DFT results

[r²SCAN+rVV10] bare Cu(111), reaction [C6H4N3]* + HfCp(NMe2)3 → NMe2* + [C6H4N3]Hf(C5H5)(NMe2)2* (HfCp(NMe2)3 = (cyclopentadienyl)tris(dimethylamido)hafnium) at a full inhibitor layer of benzotriazole (bound by benzotriazole → C6H4N3* + ½ H2; 4.7 per nm²), 1.48 nm² cell (remark: not checked against measurements; a structure isn't fully relaxed; a surface atom is drawn up, over an unknown barrier; from a constrained structure, not a true saddle): transition-state energy (relative to the separated reactants) = 6.12 eV, activation barrier (from the adsorbed state) = 6.77 eV
[rev-vdW-DF2//r²SCAN+rVV10] methylated a-SiO2 representing SiOCH, with surface densities of 2.8 nm⁻² for Si-CH3 and 1.4 nm⁻² for OH, reaction Ru(dmbd)(CO)3 → Ru(dmbd)(CO)2* + CO (Ru(dmbd)(CO)3 = tricarbonyl(2,3-dimethylbutadiene)ruthenium) at a full inhibitor layer of acetic acid (bound by AcOH + OH* → C2H3O2* + H2O; 0.7 per nm²), 1.45 nm² of surface per supercell (remark: not checked against measurements; an unconfirmed saddle; one patch of a glass that a learned potential made; the slab may have a lower form): transition-state energy (relative to the separated reactants) = 1.15 eV, activation barrier (from the adsorbed state) = 1.67 eV, shift of the transition-state energy by the inhibitor (inhibited less uninhibited surface, each at its best site) = 0.18 eV
[r²SCAN+rVV10] FSG dielectric (SiOF) with [F] = 7 at.% (Si36F8O68), reaction Si-F + HBr → Si-Br + HF of one molecule with one Si-F bond, local environment of one 1.59 Å bond selected for an energetically low transition state: target Si linked to 1 F and 3 O, outgoing F to 1 Si (remark: barely checked against measurements; the glass is a bond-switching model; probably about 0.2 eV too low, to judge by coupled cluster on molecules): transition-state energy (relative to the free gas and the empty glass) = 1.40 eV, activation barrier (from the molecule's lowest state beside the bond) = 1.66 eV
[HSE06-D3(BJ)//r²SCAN+rVV10] amorphous Al2O3 with 7.2 OH per nm², reaction O-H* + Ru(cymene)(chd) → O-Ru(cymene)(chd·H)* (Ru(cymene)(chd) = (1,3-cyclohexadiene)(p-cymene)ruthenium), 1.11 nm² cell (remark: r2SCAN+rVV10 missed its lab check on barriers; a lower path may exist; crowded by its periodic images; one patch of a glass that a learned potential made; the saddle may be that of another motion; the slab has a lower form): transition-state energy (relative to the separated reactants) = -0.31 eV
[optB88-vdW//r²SCAN+rVV10] Ru(0001) (clean surface), reaction Hf(NEtMe)4 → Hf(NEtMe)3* + NEtMe* (Hf(NEtMe)4 = tetrakis(ethylmethylamido)hafnium) at a full inhibitor layer of 3-hexyne (bound by hexyne → C6H9* + ½ H2; 3.2 per nm²), less one molecule per cell,, 1.57 nm² of surface per supercell (remark: not checked against measurements; a structure isn't fully relaxed; from a constrained structure, not a true saddle): transition-state energy (relative to the separated reactants) = 1.67 eV, activation barrier (from the adsorbed state) = 2.60 eV, shift of the transition-state energy by the inhibitor (inhibited less uninhibited surface, each at its best site) = 3.99 eV
[optB88-vdW//r²SCAN+rVV10] amorphous Si3N4 surface with 4.3 NH2 nm⁻² and 4.3 NH nm⁻², reaction N-H* + Si2Cl6 → N-SiCl3* + SiHCl3, 1.16 nm² of surface per supercell (remark: r2SCAN+rVV10 missed its lab check on barriers; a higher saddle may lie on the way; its edge-sharing tetrahedra may be unusually reactive; one patch of a glass that a learned potential made; the slab has a lower form): transition-state energy (relative to the separated reactants) = -0.62 eV
[HSE06-D3(BJ)//r²SCAN+rVV10] a-TiO2 with an OH site density of 4.1 sites/nm², reaction O-H* + Ru(tmm)(CO)3 → O-Ru(CO)3(tmm·H)* (Ru(tmm)(CO)3 = tricarbonyl(trimethylenemethane)ruthenium) at a full inhibitor layer of butanethiol (bound by BuSH + OH* → C4H9S* + H2O; 2.7 per nm²), less one molecule per cell,, 1.46 nm² of surface per supercell (remark: not checked against measurements; one patch of a glass that a learned potential made): transition-state energy (relative to the separated reactants) = 0.44 eV, activation barrier (from the adsorbed state) = 1.13 eV, shift of the transition-state energy by the inhibitor (inhibited less uninhibited surface, each at its best site) = 0.22 eV, reaction energy (from the separated reactants to the adsorbed products) = -0.91 eV
[rev-vdW-DF2//r²SCAN+rVV10] Mo(110) (clean surface), reaction MoCl5 → MoCl4* + Cl* at a full inhibitor layer of butanal (bound by butanal → C4H7O* + ½ H2; 5.9 per nm²), less one molecule per cell,, 1.54 nm² of surface per supercell (remark: not checked against measurements; the inhibitors move aside, over an unknown barrier; the top may be a constrained point on the way into the layer): transition-state energy (relative to the separated reactants) = -0.07 eV
[HSE06-D3(BJ)//r²SCAN+rVV10] wurtzite CoO(0001) with 5.7 bridging OH per nm² (a model of native cobalt oxide), reaction O-H* + Hf(NMe2)4 → O-Hf(NMe2)3* + HNMe2 (Hf(NMe2)4 = tetrakis(dimethylamido)hafnium) at a full inhibitor layer of acetylacetone (enol) (bound by Hacac + OH* → C5H7O2* + H2O; 2.8 per nm²), 1.40 nm² of surface per supercell (remark: not checked against measurements; from a constrained structure, not a true saddle; the true top may be higher): transition-state energy (relative to the separated reactants) = 1.05 eV, activation barrier (from the adsorbed state) = 1.76 eV
[rev-vdW-DF2//r²SCAN+rVV10] bare W(110), reaction SiH3(NiPr2) → SiH2(NiPr2)* + H* (SiH3(NiPr2) = (diisopropylamino)silane) at a full inhibitor layer of aniline (bound by aniline → C6H6N* + ½ H2; 2.0 per nm²), 1.48 nm² cell (remark: not checked against measurements): transition-state energy (relative to the separated reactants) = -3.18 eV, activation barrier (from the adsorbed state) = 0.02 eV, reaction energy (from the separated reactants to the adsorbed products) = -3.53 eV
[optB88-vdW//r²SCAN+rVV10] hydroxylated m-ZrO2(-111), bridging OH coverage 4.5 nm⁻², reaction [C2H3O2]* + Zr(NMe2)4 → NMe2* + [C2H3O2]Zr(NMe2)3* (Zr(NMe2)4 = tetrakis(dimethylamido)zirconium) at a full inhibitor layer of acetic acid (bound by AcOH + OH* → C2H3O2* + H2O; 4.5 per nm²), less one molecule per cell,, 1.33 nm² of surface per supercell (remark: not checked against measurements; from a constrained structure, not a true saddle; the constraint may raise the top): transition-state energy (relative to the separated reactants) = -0.06 eV, activation barrier (from the adsorbed state) = 1.23 eV
[rev-vdW-DF2 on r²SCAN+rVV10 geometries] glassy AlN, reaction Al-N + H2 → Al-H + H-N of one molecule with one Al-N bond, 2 typical bonds, averaged (remark: barely checked against measurements; a learned potential made the glass; probably about 0.2 eV too low, to judge by coupled cluster on molecules; the search is unsure in glasses with a metal; many such bonds gave no path; the molecule may have easier ways to react; at some sites the attacked bond doesn't fully break): transition-state energy (relative to the free gas and the empty glass) = 2.47 eV
[rev-vdW-DF2//r²SCAN+rVV10] native oxide of tungsten, modeled as amorphous WO3 with 4.1 OH per nm², reaction O-H* + Ru(EtCp)2 → O-Ru(EtCp)* + EtCpH (Ru(EtCp)2 = bis(ethylcyclopentadienyl)ruthenium) at a full inhibitor layer of (dimethylamino)trimethylsilane (bound by SiMe3(NMe2) + H* → SiC3H9* + C2H7N; 2.7 per nm²), 1.46 nm² of surface per supercell (remark: not checked against measurements; a higher saddle may lie on the way; an unconfirmed saddle; one patch of a glass that a learned potential made): transition-state energy (relative to the separated reactants) = 3.00 eV, activation barrier (from the adsorbed state) = 3.61 eV, shift of the transition-state energy by the inhibitor (inhibited less uninhibited surface, each at its best site) = 2.99 eV
[optB88-vdW//r²SCAN+rVV10] bare TiN(100), reaction [C4H9S]* + Mo(NtBu)2(NMe2)2 → NMe2* + [C4H9S]Mo(NtBu)2(NMe2) (Mo(NtBu)2(NMe2)2 = bis(tert-butylimido)bis(dimethylamido)molybdenum) at a full inhibitor layer of butanethiol (bound by BuSH → C4H9S* + ½ H2; 5.6 per nm²), less one molecule per cell,, 1.78 nm² cell (remark: not checked against measurements; from a constrained structure, not a true saddle; the reference layer relaxed to a lower form): transition-state energy (relative to the separated reactants) = 5.11 eV
[r²SCAN on r²SCAN+rVV10 geometries] glassy GeO2, reaction Ge-O + H2 → Ge-H + H-O of one molecule with one Ge-O bond, 3 typical bonds, averaged (remark: barely checked against measurements; a learned potential made the glass; probably about 0.2 eV too low, to judge by coupled cluster on molecules; reducing the cations instead may be far more favourable): transition-state energy (relative to the free gas and the empty glass) = 2.11 eV, activation barrier (from the molecule's lowest state beside the bond) = 2.10 eV
[r²SCAN+rVV10] Si27C18O45H54 model of porous organosilicate glass (SiCOH) with two methyls for every three silicon atoms, reaction Si-O + HCl → Si-Cl + H-O of one molecule with one Si-O bond, one bond selected for low ETS, r = 1.63 Å, θ(Si–O–Si) = 144°, nearest neighbors of attacked Si: 3 O and 1 C, of leaving O: 2 Si (remark: barely checked against measurements; the glass is a bond-switching model; probably about 0.2 eV too low, to judge by coupled cluster on molecules): transition-state energy (relative to the free gas and the empty glass) = 0.88 eV, activation barrier (from the molecule's lowest state beside the bond) = 1.21 eV
[PBE0-D3(BJ) on r²SCAN+rVV10 geometries] BSG dielectric containing four boron atoms per 15 silicon atoms (represented by Si30B8O72), reaction B-O + H2O → B-OH + H-O of one molecule with one B-O bond, single site picked for low TS energy, d(B–O) = 1.37 Å, attacked B coordination 3 O, leaving O coordination 1 B + 1 Si, ∠B–O–Si = 124° (remark: barely checked against measurements; the glass is a bond-switching model; probably about 0.2 eV too low, to judge by coupled cluster on molecules): transition-state energy (relative to the free gas and the empty glass) = 0.35 eV, activation barrier (from the molecule's lowest state beside the bond) = 0.84 eV
[optB88-vdW//r²SCAN+rVV10] Pt(111) (clean surface), reaction Hf(NMe2)4 → C8H23HfN4* + H* (by C-H scission; Hf(NMe2)4 = tetrakis(dimethylamido)hafnium) at a full inhibitor layer of butanethiol (bound by BuSH → C4H9S* + ½ H2; 5.4 per nm²), 1.67 nm² of surface per supercell (remark: not checked against measurements; a higher saddle may lie on the way; a surface atom is drawn up, over an unknown barrier; an unconfirmed saddle): transition-state energy (relative to the separated reactants) = 1.64 eV, activation barrier (from the adsorbed state) = 2.45 eV, shift of the transition-state energy by the inhibitor (inhibited less uninhibited surface, each at its best site) = 4.55 eV
[RPBE//r²SCAN+rVV10] bare Ir(111), reaction Ru(tmm)(CO)3 → Ru(tmm)(CO)2* + CO* (Ru(tmm)(CO)3 = tricarbonyl(trimethylenemethane)ruthenium), 1.02 nm² cell (remark: r2SCAN+rVV10 missed its lab check on barriers): transition-state energy (relative to the separated reactants) = -0.46 eV
[rev-vdW-DF2 on r²SCAN+rVV10 geometries] CH2-bridged OSG (SiCOH) with CH2 at 25% of the bridging sites (modeled as Si32C16O48H32), reaction Si-C + H2O → Si-OH + H-C of one molecule with one Si-C bond, 1.86 Å bond selected for a low-energy activated complex, first shell of 3 O and 1 C for the attacked Si, 2 H and 2 Si for the leaving C, Si–C–neighbor angles 110°, 110°, 112° (remark: barely checked against measurements; the glass is a bond-switching model; probably about 0.2 eV too low, to judge by coupled cluster on molecules): transition-state energy (relative to the free gas and the empty glass) = 1.53 eV, activation barrier (from the molecule's lowest state beside the bond) = 2.03 eV
[rev-vdW-DF2//r²SCAN+rVV10] amorphous HfO2 with 6.7 OH per nm², reaction O-H* + MoO2Cl2 → O-MoO2Cl* + HCl at a full inhibitor layer of aniline (bound by aniline + OH* → C6H6N* + H2O; 4.2 per nm²), less one molecule per cell,, 1.19 nm² cell (remark: not checked against measurements; a higher saddle may lie on the way; one patch of a glass that a learned potential made): transition-state energy (relative to the separated reactants) = 0.16 eV, activation barrier (from the adsorbed state) = 1.03 eV, shift of the transition-state energy by the inhibitor (inhibited less uninhibited surface, each at its best site) = 0.96 eV
[r²SCAN+rVV10] Cu2O(100) with bridging OH at an areal density of 5.6/nm², standing in for copper's native oxide, reaction [C2H5O]* + Ru(EtCp)2 → EtCp* + [C2H5O]Ru(EtCp) (Ru(EtCp)2 = bis(ethylcyclopentadienyl)ruthenium) at a full inhibitor layer of ethanol (bound by EtOH + OH* → C2H5O* + H2O; 5.6 per nm²), less one molecule per cell,, 1.43 nm² of surface per supercell (remark: not checked against measurements; from a constrained structure, not a true saddle): transition-state energy (relative to the separated reactants) = 3.70 eV, activation barrier (from the adsorbed state) = 4.47 eV